DFT results

When TcH<sub>3</sub>C<sub>2</sub>O<sub>2</sub>Cl<sub>2</sub> (P-1, No. 2) is calculated with r²SCAN+rVV10, the largest spin moment within a sphere is 0.79 μB.
When V4N3 (I4/mmm) is calculated with r²SCAN, the largest spin moment within a sphere is 0.80 μB and the best other order less best altermagnet is -33 meV per magnetic atom.
When LiFeSi<sub>2</sub>O<sub>6</sub> pyroxene (P2<sub>1</sub>/c, No. 14) is calculated with r²SCAN+U, the largest spin moment within a sphere is 3.98 μB and the best other order less best altermagnet is -3.6 meV per magnetic atom.
We ran r²SCAN+U+rVV10 on CaMn<sub>2</sub>I<sub>6</sub> (calcium manganese iodide) (P-31m, No. 162) and found that its largest spin moment within a sphere is 4.64 μB.